r2SCAN meta-GGA run on bulk InSb (F-43m) in which 3.12% of the indium sites are occupied by thallium (impurity density 4.5×10²⁰ cm⁻³), neutral dopants periodically arranged on sites of -43m symmetry, undoped lattice constants from r2SCAN+rVV10 (remark: not checked against measurements) finished: mean bond distance between the thallium atom and its first neighbours = 2.862 Å, Tl off-centering distance = 0.00 Å, mean bond distance between the atom to be replaced and its first neighbours in the perfect host crystal = 2.824 Å
r2SCAN meta-GGA run on 3C-SiC (F-43m) with Tl on 3.12% of the C sites (1.5×10²¹ cm⁻³), periodic array of neutral dopants, at the undoped r2SCAN lattice, site symmetry -43m (remark: not checked against measurements) finished: mean bond distance between the thallium atom and its first neighbours = 2.299 Å, Tl off-centering distance = 0.00 Å, supercell magnetic moment per dopant atom = 1.05 μ_B, mean bond distance between the atom to be replaced and its first neighbours in the perfect host crystal = 1.887 Å
r2SCAN meta-GGA run on bulk GaP (F-43m) in which 3.12% of the gallium sites are occupied by thallium (impurity density 7.7×10²⁰ cm⁻³), neutral dopants in a periodic supercell, lattice constants fixed at the undoped r2SCAN values, -43m site symmetry (remark: not checked against measurements) finished: mean bond distance between the thallium atom and its first neighbours = 2.533 Å, Tl off-centering distance = 0.00 Å, mean bond distance between the atom to be replaced and its first neighbours in the perfect host crystal = 2.361 Å
r2SCAN meta-GGA run on GaAs (F-43m) with Tl on 6.25% of the Ga sites (1.4×10²¹ cm⁻³), periodic array of neutral dopants, at the undoped r2SCAN lattice, site symmetry -43m (remark: not checked against measurements) finished: mean bond distance between the thallium atom and its first neighbours = 2.629 Å, Tl off-centering distance = 0.00 Å, mean bond distance between the atom to be replaced and its first neighbours in the perfect host crystal = 2.454 Å